Computed values

With optB88-vdW, we obtain for Sc2Ir6B in Fm-3m a density of states within about 0.4 eV of the Fermi level of 0.495 states/eV per atom.

With rev-vdW-DF2, we obtain for a (0001)-oriented trigonal Al$_{2}$Pd$_{4}$Mg$_{3}$ surface in P$\bar{3}$m1 (8.4 Å film) (remark: doubtful: it includes the strain energy of another functional's geometry) a surface energy of 0.9 J/m².

Calculations on Gd3Au3Bi4 in I-43d with PBEsol yield a lattice constant a of 10.06 Å.

Calculations on a platinum substitutional on silicon in tetragonal FeSi$_{2}$ (1 in 16) with r2SCAN yield a lattice constant a of 2.680 Å, a lattice constant c of 5.194 Å, a mean distance from the doped site to its 5 nearest neighbours of 2.514 Å and a change in volume per atom of 1.740 %.